First-principles data

According to PBEsol, the TaNb9 (1 0 1) surface (P4/mmm) (9.6 Å thick film) has a work function of 3.68 eV.